First-principles data

Within LDA, a Si_Ge^{0} center in GeSi3 [R-3m] (supercell of 32 atoms) is found to have a mean density of states in a window of roughly ±0.4 eV centred on EF of 0.455 states/eV per atom. TiWZr3C5 [R3m] was studied in r2SCAN, where its mean density of states in a window of roughly ±0.4 eV centred on EF equals 0.220 states/eV per atom. MgAg2 [Cmcm] was studied in PBEsol, where its mean density of states in a window of roughly ±0.4 eV centred on EF equals 0.324 states/eV per atom. InAl3 [Cmmm] was studied in PBE+D3(BJ), where its mean density of states in a window of roughly ±0.4 eV centred on EF equals 0.409 states/eV per atom. A neutral Ir interstitial in fcc Ir [Fm-3m] (27-atom cell) was studied in PBEsol, where its mean density of states in a window of roughly ±0.4 eV centred on EF equals 0.908 states/eV per atom. Sn3SiGe4 [Fmm2] was studied in AM05, where its mean density of states in a window of roughly ±0.4 eV centred on EF equals 0.074 states/eV per atom and its formation energy referenced to the Pmma phases of SnGe and SiGe equals 21.88 meV per atom. AuPt3La2Si4 [C2] was studied in r2SCAN, where its mean density of states in a window of roughly ±0.4 eV centred on EF equals 0.377 states/eV per atom. Within PBE+rVV10L, Si substituting for Al in CuAlSe2 [Amm2] (1 in 9) is found to have a mean density of states in a window of roughly ±0.4 eV centred on EF of 0.216 states/eV per atom. W3GeSi5 [Fmm2] was studied in PBE, where its mean density of states in a window of roughly ±0.4 eV centred on EF equals 0.150 states/eV per atom. Within PBEsol, RuRe [R-3m] is found to have a mean density of states in a window of roughly ±0.4 eV centred on EF of 0.944 states/eV per atom. Within vdW-DF-C09, SnSi4C3Ge2 [P3m1] is found to have a mean density of states in a window of roughly ±0.4 eV centred on EF of 0.159 states/eV per atom. A V_B^{0} center (9-fold site) in RuScB [P31m] (supercell of 27 atoms) was studied in PBEsol, where its mean density of states in a window of roughly ±0.4 eV centred on EF equals 0.551 states/eV per atom. NbSiC2 [P3m1] was studied in PBEsol, where its mean density of states in a window of roughly ±0.4 eV centred on EF equals 0.354 states/eV per atom. Within PBEsol, a Nb_Hf^{0} center in NbHf2N3 [Immm] (supercell of 30 atoms) is found to have a mean density of states in a window of roughly ±0.4 eV centred on EF of 0.318 states/eV per atom. A B_i^{0} center in NiCo3Si8 [Cmmm] (supercell of 24 atoms) was studied in PBEsol, where its mean density of states in a window of roughly ±0.4 eV centred on EF equals 0.205 states/eV per atom. Within PBEsol, HfTiH4 [R-3m] is found to have a mean density of states in a window of roughly ±0.4 eV centred on EF of 0.388 states/eV per atom. Within PBE, L10 ZnPd [P4/mmm] is found to have a mean density of states in a window of roughly ±0.4 eV centred on EF of 0.249 states/eV per atom. Within PBEsol, CsCl-type RuZr is found to have a mean density of states in a window of roughly ±0.4 eV centred on EF of 0.368 states/eV per atom. A B_O center (4-fold site) in Nb4KO5F [P4/mmm] (doped with 20% boron) was studied in WC, where its mean density of states in a window of roughly ±0.4 eV centred on EF equals 0.421 states/eV per atom. NbTaSe8 [P422] was studied in r2SCAN, where its mean density of states in a window of roughly ±0.4 eV centred on EF equals 0.249 states/eV per atom. Within PBEsol, a V_Hf^{0} center (site 1 of 3) in ZrHfN2 [Pm] (supercell of 24 atoms) is found to have a mean density of states in a window of roughly ±0.4 eV centred on EF of 0.259 states/eV per atom. Within r2SCAN+rVV10, a Sb_Ge center in Ti4Si3Ge [Fmmm] (on 1 of 4 sublattice sites) is found to have a mean density of states in a window of roughly ±0.4 eV centred on EF of 0.586 states/eV per atom. Within PBE+D3(BJ), a Vac_S^{0} center (site 3 of 4) in V2S2SeTe [P3m1] (supercell of 36 atoms) is found to have a mean density of states in a window of roughly ±0.4 eV centred on EF of 0.666 states/eV per atom, a spin polarization around the Fermi energy of -18.44 %, a net spin magnetic moment per cell of 6.971 μB and a maximum local spin moment of 0.757 μB. F substituting for N (next to 6 Zr) in HfZr2N3 [P-3m1] (8.33% F) was studied in LDA (remark: doubtful: the average over energy may be far from the value at the Fermi level itself, and can even change the other way), where its mean density of states in a window of roughly ±0.4 eV centred on EF equals 0.328 states/eV per atom. Within revTPSS, AlMn3C [Pm-3m] is found to have a mean density of states in a window of roughly ±0.4 eV centred on EF of 0.876 states/eV per atom, a spin polarization around the Fermi energy of -20.27 % and a maximum local spin moment of 2.741 μB. In experiments on it, the ordered moment is 1.25 μB (perovskite type, for Mn). Within PBEsol, an Al_Si center in alpha-zirconium monosilicide [Pnma] (-1.6% equibiaxial strain parallel to (001), Al doping level 12.5%) is found to have a mean density of states in a window of roughly ±0.4 eV centred on EF of 0.326 states/eV per atom. Within WC, I substituting for Te (next to 3 V) in WVS2Te2 [P3m1] (1 in 8) (remark: doubtful) is found to have a mean density of states in a window of roughly ±0.4 eV centred on EF of 0.339 states/eV per atom and a spin polarization around the Fermi energy of -22.86 %. Within PBEsol, a Pb_Si^{0} center (site 4 of 4) in PbSi4Ge5 [Cm] (supercell of 30 atoms) is found to have a mean density of states in a window of roughly ±0.4 eV centred on EF of 0.135 states/eV per atom. alpha-molybdenum digermanide was studied in PBEsol, where its mean density of states in a window of roughly ±0.4 eV centred on EF equals 0.154 states/eV per atom. An Au_Mg center (12-fold site) in InMg2 [P-62m] (doped with 8.33% gold) was studied in revPBE, where its mean density of states in a window of roughly ±0.4 eV centred on EF equals 0.408 states/eV per atom. BiNb6Sb [Pm-3] was studied in PBEsol, where its mean density of states in a window of roughly ±0.4 eV centred on EF equals 0.570 states/eV per atom. A V_Hf^{0} center in TiHf2C3 [P-3m1] (supercell of 24 atoms) was studied in PBE, where its mean density of states in a window of roughly ±0.4 eV centred on EF equals 0.299 states/eV per atom.